Computed values

Calculations on LuInB2O6 in R-3 with r²SCAN yield a volume per atom of 10.9 A^3/atom. With GGA-PBEsol, we obtain for InCd2PN4 in Pmn2_1, No. 31 a volume per atom of 13.3 A^3/atom.